First-principles data

1. cubic diamond (carbon), chlorine on a lattice site (Cl(C)), net spin 2 μB at charge +1 and 3 μB at charge 0: HSE06 + one-dimensional multiphonon theory (remark: the spin is unsure; the carrier changes its orbital on the way; from an extrapolated curve; other routes probably dominate; such values missed their lab check badly, and real capture can be far faster) direct multiphonon capture cross-section at 450 K (hole capture at charge 0) 9.7e-24 cm², direct multiphonon capture coefficient at 300 K (hole capture at charge 0) 1.8e-17 cm³/s